Simulation summary

With r²SCAN+rVV10, we obtain for a vacant O site at the 180° domain wall lying in the (010) plane of the polar o-phase (Pca2₁) of HfO2 (with the tetragonal pattern reversed and the polar layers in register, which is locally Pbca, at -2% biaxial strain across the polar axis, charge 0, defect at (0.25, 0.75, 0.25) of the non-polar parent's cell, 3-fold O site, one defect per 52 Å² of wall, wall moving with oxygen crossing the cation plane) (remark: not checked against measurements) an activation energy for the domain wall to step through the defect (easier direction) of 0.617 eV, a ΔE‡ of the domain-wall step through the defect, harder direction of 0.695 eV, a highest overall energy barrier for domain-wall motion past the defect in the easier direction of 0.809 eV, an overall energy barrier for the domain wall to pass the defect, harder direction of 0.826 eV and an energy barrier for moving the defect-free domain wall over the same wall area of 0.739 eV. Calculations on Fe substituting for Hf at the 180° domain wall on (010) in ferroelectric orthorhombic (Pca2_1) Hf0.5Zr0.5O2 (Pbca-like wall with tetragonal mode reversed and polar layers in registry, layered cation order along c, q = -1, defect at (0, 0, 0) in the nonpolar parent cell, one defect per 53 Å² of wall, wall motion with O passing through the cation plane) with r²SCAN on r²SCAN+rVV10 geometries (remark: not checked against measurements; uncorrected for its images' field, which can attract the wall) yield an activation energy for the domain wall to step through the defect (easier direction) of 0.801 eV, a ΔE‡ of the domain-wall step through the defect, harder direction of 0.846 eV, a highest overall energy barrier for domain-wall motion past the defect in the easier direction of 0.850 eV and an overall energy barrier for the domain wall to pass the defect, harder direction of 0.854 eV.